Calculated properties

[PBEsol] Ta3WMn2, film, in (101) orientation,, approx. thickness: 12 Å, orientation: {310} (parent cubic basis): density of electronic states g(E) within roughly 0.2 eV on either side of the Fermi level = 0.807 states/eV per atom, spin polarisation in the vicinity of the Fermi level = -0.93 %, maximum local spin moment = 3.139 μB
[r2SCAN+SOC] orthorhombic VIr: density of electronic states g(E) within roughly 0.2 eV on either side of the Fermi level = 0.531 states/eV per atom, mean Fermi speed = 2.933 10⁵ m/s
[LDA] NiHfAs2 in P4/nmm, #129: density of electronic states g(E) within roughly 0.2 eV on either side of the Fermi level = 0.482 states/eV per atom, polycrystalline shear modulus in the Voigt-Reuss-Hill approximation = 68.55 GPa, Young's modulus E in the Hill approximation = 179.5 GPa, stiffness matrix element C11 = 239.7 GPa, stiffness matrix element C12 = 110.3 GPa, stiffness matrix element C13 = 122.9 GPa
[PBEsol] Pt4NiAu(110) surface in P4/mmm, #123, 7.8 Å thick film: density of electronic states g(E) within roughly 0.2 eV on either side of the Fermi level = 1.472 states/eV per atom, spin polarisation in the vicinity of the Fermi level = -21.85 %, maximum local spin moment = 0.750 μB
[PBEsol] PdCu4Zn5(110) surface in P4/mmm, #123, 4.2 Å thick film (remark: doubtful): density of electronic states g(E) within roughly 0.2 eV on either side of the Fermi level = 0.379 states/eV per atom
[optB86b-vdW+SOC] Fe in Fm-3m, (111) surface, 5.9 Å film: density of electronic states g(E) within roughly 0.2 eV on either side of the Fermi level = 2.158 states/eV per atom, maximum absolute local orbital moment = 0.035 μB
[r2SCAN] Rh4CoNi5 in C2/m, #12: density of electronic states g(E) within roughly 0.2 eV on either side of the Fermi level = 0.897 states/eV per atom, spin polarisation in the vicinity of the Fermi level = -50.77 %, maximum local spin moment = 2.193 μB
[v2-sregTM] Mg4In4Sn(001) surface in I4/mmm, #139, 8.8 Å thick film: density of electronic states g(E) within roughly 0.2 eV on either side of the Fermi level = 0.452 states/eV per atom
[LDA] Zr2Sn(001) surface in Pnma, #62, 4.6 Å thick film: density of electronic states g(E) within roughly 0.2 eV on either side of the Fermi level = 1.228 states/eV per atom
[r2SCAN] SrAg2In5(100) surface in Immm, #71, 11.0 Å thick film: density of electronic states g(E) within roughly 0.2 eV on either side of the Fermi level = 0.473 states/eV per atom
[r2SCAN+SOC] YNbSi(100) surface in P4/nmm, #129, 13.9 Å thick film: density of electronic states g(E) within roughly 0.2 eV on either side of the Fermi level = 0.952 states/eV per atom
[HSE06] ScHfZn2(110) surface in P4/mmm, #123, 9.2 Å thick film: density of electronic states g(E) within roughly 0.2 eV on either side of the Fermi level = 0.546 states/eV per atom
[HSE06+D3(BJ)] NbMo2S2Se4 in Cm, #8, two-dimensional crystal, 1 ML: density of electronic states g(E) within roughly 0.2 eV on either side of the Fermi level = 0.352 states/eV per atom
[PBEsol] MnFeCoNi(11-20) surface in P3m1, #156, 4.9 Å thick film (remark: doubtful: the cells may differ in a second way, such as a distortion that only some of them made, so their differences needn't come from the stated change): density of electronic states g(E) within roughly 0.2 eV on either side of the Fermi level = 1.299 states/eV per atom, spin polarisation in the vicinity of the Fermi level = -28.80 %, maximum local spin moment = 3.770 μB
[r2SCAN] Sr2Ag2Ga(100) surface in C2/c, #15, 20.0 Å thick film: density of electronic states g(E) within roughly 0.2 eV on either side of the Fermi level = 0.558 states/eV per atom
[LDA] ZrCuGa in F-43m, (110) surface, 10.5 Å film: density of electronic states g(E) within roughly 0.2 eV on either side of the Fermi level = 0.564 states/eV per atom
[LDA (VWN)] Ge3Te4 in R-3m, #166, two-dimensional crystal, 1 ML (remark: doubtful): density of electronic states g(E) within roughly 0.2 eV on either side of the Fermi level = 0.616 states/eV per atom
[r2SCAN] Hf3Ti2N5 in I4/mmm, (001) surface, 11.0 Å film: density of electronic states g(E) within roughly 0.2 eV on either side of the Fermi level = 0.432 states/eV per atom
[r2SCAN] Nb8In(110) surface in I4/mmm, #139, 13.9 Å thick film: density of electronic states g(E) within roughly 0.2 eV on either side of the Fermi level = 1.083 states/eV per atom
[HSE03] Au6GeBi2 in P-3m1, #164: density of electronic states g(E) within roughly 0.2 eV on either side of the Fermi level = 0.294 states/eV per atom
[r2SCAN] YScCu2(110) surface in P4/mmm, #123, 9.4 Å thick film (remark: doubtful): density of electronic states g(E) within roughly 0.2 eV on either side of the Fermi level = 0.949 states/eV per atom
[r2SCAN] Y6AlSb2(10-10) surface in P-62m, #189, 14.1 Å thick film: density of electronic states g(E) within roughly 0.2 eV on either side of the Fermi level = 1.138 states/eV per atom
[HSE06] Ti2CuAl4(11-20) surface in R3m, #160, 7.0 Å thick film: density of electronic states g(E) within roughly 0.2 eV on either side of the Fermi level = 0.490 states/eV per atom
[r2SCAN] Rb2MnCu2Te4, film, in (110) orientation,, ~8 Å thick, indexed on the ordered crystal's axes (remark: doubtful): density of electronic states g(E) within roughly 0.2 eV on either side of the Fermi level = 0.324 states/eV per atom, spin polarisation in the vicinity of the Fermi level = 52.70 %